Simulation summary

HSE06 run on diamond cubic Si, interstitial tantalum atom, lowest-energy configuration for each charge state (remark: a charge isn't stable at this strain) finished: ΔEf at +2% biaxial strain in the (001) plane, lowest-energy defect orientation, q = -1, EF = E_VBM = -221 meV